Computed values

| Formula | Symmetry | System | Functional | Remark | Result |
|---|---|---|---|---|---|
| cubic diamond (carbon) | - | Al–vacancy defect pair (Al_C–V_C), overall spin moment 1 μB when the defect charge is -2, 0 μB when it is -3 | DFT (r2SCAN) | an unsure charge correction; such values missed their lab check | effective phonon energy ħΩ in charge state -2, along the -2/-3 configuration coordinate 92 meV; E_rel (q = -3, from the q = -2 geometry) 0.03 eV; Huang–Rhys factor in charge state -3, starting from the geometry of charge state -2 0.33; effective phonon energy ħΩ in charge state -3, along the -2/-3 configuration coordinate 98 meV; full width at half maximum of the emission band at 0 K for electron capture at charge -2 0.14 eV |
| Ga-Zn-O in the amorphous phase (Ga:Zn at. ratio 2:1) | - | O atom (bonded to 3 Ga; 3.24 Å from the defect) at interstitial H (charge -1; as a hydroxyl; nearest metals Ga at 2.5 Å, Ga at 2.7 Å, Ga at 3.1 Å, Ga at 3.3 Å and Ga at 3.3 Å) | DFT (r2SCAN) | such values missed their lab check; a learned potential made the glass; metals trap two of the electrons; includes a lasting rearrangement of the glass | ¹⁷O C_Q 5.80 MHz; EFG tensor asymmetry 0.15 |
| single silver adatom on titanium (0001) subjected to 3% in-plane biaxial compression | - | - | RPBE | the same calculation in r2SCAN+rVV10 missed its lab check on metal adatoms; the program warned about an electronic state; the clean slab's structure differs between functionals | adatom adsorption energy, E_ads = E(slab+atom) − E(slab) − E(atom) -2.438 eV |
| platinum dialuminide | Fm-3m | S interstitial migration, S on the Pt sublattice in equilibrium, displaced Pt ejected, ambient 1 bar H2S plus 1 bar H2, dilute-limit, compound formation neglected | r²SCAN + harmonic transition-state theory | not checked against measurements; the lowest interstitial has a host atom off its site, which may take a high barrier to reach; in the undisturbed crystal it would dissolve less, bind to vacancies much more strongly and perhaps move faster; beyond the dilute limit, so only a formal value | log₁₀ of the permeability Φ (atoms m⁻¹ s⁻¹) at 100 °C -10.8; log₁₀ of the permeability Φ (atoms m⁻¹ s⁻¹) at 400 °C 2.9; log₁₀ of the permeability Φ (atoms m⁻¹ s⁻¹) at 800 °C 9.4 |
| a-SiO2/1L-MoS2 heterostructure | - | S vacancy (charge -1; spin moment 1 μB; 1.5 Å into the monolayer MoS2 from the interface; nearest its centre are S at 0.7 Å, Mo at 2.2 Å and Mo at 2.4 Å) in a stack | PBEsol on HSE06+D3(BJ) geometries | atoms' shifts narrowly missed their lab check; one small model of the interface; includes a wider rearrangement of the stack; atoms move off their sites | defect-induced S 2p BE shift in the initial-state approximation (one atom, 0.7 Å from the defect center) -0.48 eV; defect-induced Mo 3d BE shift in the initial-state approximation (one atom, 2.2 Å from the defect center) -0.60 eV; defect-induced Mo 3d BE shift in the initial-state approximation (one atom, 2.4 Å from the defect center) -0.63 eV; defect-induced S 2p BE shift in the initial-state approximation (one atom, 2.5 Å from the defect center) -0.31 eV; defect-induced S 2p BE shift in the initial-state approximation (one atom, 2.7 Å from the defect center) -0.32 eV; defect-induced Mo 3d BE shift in the initial-state approximation (one atom, 3.0 Å from the defect center) -0.37 eV |
| GaAlAs2:O (P-4m2, 6.25% of As sites, [O] = 1.4×10²¹ cm⁻³) | - | ordered alloy, periodic array of neutral dopants, at the undoped r2SCAN lattice, site symmetry mm2, no spin-orbit coupling | DFT (r2SCAN) | not checked against measurements; another form is close in energy, and other methods may prefer it; a negative gap means that bands overlap | calculated minimum filled-to-empty band gap E_gap of the doped material across the Brillouin-zone sampling points -0.057 eV |
| C-type yttrium sesquioxide | - | Si substituting for Y, 6-coordinate Y site, mean Y–O bond length 2.28 Å, spin-only moments 0 μB (charge -1) and 1 μB (charge -2), charge -2 in a higher-lying local minimum | DD-r²SCAN | it has rearranged away from the named sites; from an extrapolated curve; such barriers missed their lab check, and real ones can be far lower | Marcus barrier for electron capture in charge state -1 0.12 eV |
| SiO2 on Si(001) (model 3) | - | Si dangling bond (backed by three Si, a centre of the Pb family) with added Br near the interface, 0.9 Å into the Si from interface 1 | DFT (r2SCAN) | one site in one model; shallow levels aren't counted; a lower structure may be missing | charge state stable for all Fermi levels in the Si band gap 0.00 e |